When L12 IrMn3 is calculated with vdW-DF2, the net magnetization is 0.4 μ_B/atom.
When CsPbI2Br [Pnma] is calculated with PBE, the lattice constant b is 11.828 Å and the c-axis lattice parameter is 8.780 Å.